Simulation summary

Rb2HgNiF6 (Fm-3m) / r2SCAN+U / calculated bandgap: 2.34 eV
ZrMoN2 (Pnma) / hybrid DFT (HSE06) / calculated bandgap: 0.00 eV
Cs3SrMn2Br9 (P-3m1) / hybrid DFT (HSE06) / calculated bandgap: 4.84 eV
C4H5EuN2O7S (P21/c) / hybrid DFT (HSE06) / calculated bandgap: 1.83 eV
Cu2ZnO4 (R3m) / hybrid DFT (HSE06) / calculated bandgap: 0.53 eV
Cs3Ta(O2)4 (I-42m) / hybrid DFT (HSE06) / calculated bandgap: 5.42 eV
Ni3(P2O7)2 (P21/c) / hybrid DFT (HSE06) / calculated bandgap: 0.92 eV
LBO (LiB3O5) (Pna21) / hybrid DFT (HSE06) / calculated bandgap: 8.35 eV; vs measured: band gap = 7.75 eV (298 K, direct)
Na2Pb(CO3)2 (R-3) / hybrid DFT (HSE06) / calculated bandgap: 4.73 eV
SrAsO3 (P1) / hybrid DFT (HSE06) / calculated bandgap: 4.80 eV
Ba4PdSeBr2 (P2/m) / hybrid DFT (HSE06) / calculated bandgap: 0.00 eV
Li3NiIn2O6 (C2/m) / hybrid DFT (HSE06) / calculated bandgap: 1.97 eV
MnScPaO6 (P312) / hybrid DFT (HSE06) / calculated bandgap: 3.62 eV
Zr5H8 (I4/m) / DFT (r2SCAN) / calculated bandgap: 0.00 eV
La4Si3 (I-43d) / DFT (r2SCAN) / calculated bandgap: 0.00 eV
KTlMg2F6 (P4/mmm) / hybrid DFT (HSE06) / calculated bandgap: 5.83 eV
SrLuCuTe3 (Cmcm) / r2SCAN+rVV10 / calculated bandgap: 0.83 eV
Li2GaVO4 (P-1) / hybrid DFT (HSE06) / calculated bandgap: 2.95 eV
Y2Ir3CuSi4 (P-4m2) / DFT (r2SCAN) / calculated bandgap: 0.00 eV
LiBaYCl6 (P-31c) / hybrid DFT (HSE06) / calculated bandgap: 6.66 eV
Pd3Ag13 (Amm2) / DFT (r2SCAN) / calculated bandgap: 0.00 eV
Cs2KGa9 (I-4m2) / hybrid DFT (HSE06) / calculated bandgap: 0.57 eV
Li2InVF6 (P1) / hybrid DFT (HSE06) / calculated bandgap: 3.26 eV
ThTa2O7 (C2/m) / hybrid DFT (HSE06) / calculated bandgap: 4.27 eV